Computed values

When a (101) film of Pt4Ag (about 10 Å thick ({531} on the underlying cubic axes), with Ni for the outermost Pt) is calculated with HISS, the calculated electronic band gap is 0.00 eV.
We ran r²SCAN on a two-dimensional (2D) nanosheet of ClHOTh (space group R3̄m) (2 monolayers) and found that its calculated electronic band gap is 4.31 eV.
We ran HSE06 on the intermetallic Ba₂SrCa(110) surface (space group F4̄3m) (slab thickness = 9.9 Å) and found that its calculated electronic band gap is 0.00 eV.
We ran PBEsol on Cd₂SeTe₂Zn (space group Cmc2₁) and found that its calculated electronic band gap is 0.75 eV.
When a slab cut parallel to the (100) plane of BaAu₃Ge (barium gold germanide) (around 12 Å in thickness, indices relative to the ordered structure's axes) is calculated with HSE06, the calculated electronic band gap is 0.00 eV.
When Pb4MgS3Se2 (space group I4mm) is calculated with HSE06, the calculated electronic band gap is 1.37 eV.
We ran PBEsol on the (100) surface plane of BaSrSi (barium strontium silicide) (space group Pnma) (slab thickness = 12.6 Å) (remark: doubtful: the gap is so narrow that the bands may be crossed or inverted) and found that its calculated electronic band gap is 0.04 eV.
When intermetallic CrCo₂ (space group P2₁/m) is calculated with HSE06, the calculated electronic band gap is 0.00 eV.
When the intermetallic TiMo₈(010) surface (space group C2/m) (slab thickness = 8.8 Å) is calculated with HSE06, the calculated electronic band gap is 0.00 eV.
We ran r²SCAN+SOC on WPd3 (space group Pmmn) and found that its calculated electronic band gap is 0.00 eV.
We ran HSEsol on a slab cut parallel to the (001) plane of intermetallic NiCu₃ (~13 Å thick ({10-10} of the parent hexagonal lattice), outermost Cu replaced by Ag) and found that its calculated electronic band gap is 0.00 eV.
When the (010) surface plane of Y₃CoTe (yttrium cobalt telluride) (space group P2₁/m) (slab thickness = 3.9 Å) is calculated with HISS+SOC, the calculated electronic band gap is 0.00 eV.
When N₄SiSnZn₂ (space group Pmn2₁) is calculated with r²SCAN, the calculated electronic band gap is 1.60 eV.
We ran PBEsol on Co2Pd3Ni2 (space group R3m) and found that its calculated electronic band gap is 0.00 eV.
We ran HSE12s on the intermetallic Ba₂PdSn₆(101̄0) surface (space group P3̄m1) (slab thickness = 5.9 Å) and found that its calculated electronic band gap is 0.00 eV.
We ran PBEsol on the (100) surface plane of BaTiRhP₂ (barium titanium rhodium phosphide) (space group I4̄m2) (slab thickness = 5.9 Å) and found that its calculated electronic band gap is 0.00 eV.
As measured, CuInS0.5Se1.5 (alloy, I-42d) has a band gap of 1.0 eV (film, spray pyrolysis). When Cu2In2Se3S (space group C2) is calculated with PBE0-1/3, the calculated electronic band gap is 2.28 eV.
We ran HSE06 on the (100) surface plane of ReCr₂O₆ (rhenium chromium oxide) (space group P4₂/mnm) (slab thickness = 9.0 Å) (remark: doubtful: the cells may be in different spin or electronic states, so their differences needn't come from the stated change) and found that its calculated electronic band gap is 0.76 eV.
We ran HSE12s on the (100) surface plane of BeCdSe₂ (beryllium cadmium selenide) (space group Pna2₁) (slab thickness = 13.5 Å) and found that its calculated electronic band gap is 2.94 eV.
We ran HISS on the (111) surface plane of Y₆Al₂C (yttrium aluminum carbide) (space group Fm3̄m) (slab thickness = 16.6 Å) and found that its calculated electronic band gap is 0.00 eV.
When the CuSTeY(010) surface (space group P2₁/c) (slab thickness = 11.0 Å) is calculated with PBEsol, the calculated electronic band gap is 0.37 eV.
When intermetallic Au₃Ag₄Sn₂ (space group C2/m) is calculated with r²SCAN, the calculated electronic band gap is 0.00 eV.
When a slab cut parallel to the (100) plane of intermetallic Y₃Sc₇ (around 8 Å thick, {110} surface in the parent cubic setting, substitutional Hf on the outermost Sc sites) is calculated with LDA (VWN), the calculated electronic band gap is 0.00 eV.
When the Eu₂O₂S(112̄0) surface (space group P3̄m1) (slab thickness = 5.8 Å) is calculated with HSE06 (remark: doubtful), the calculated electronic band gap is 1.33 eV.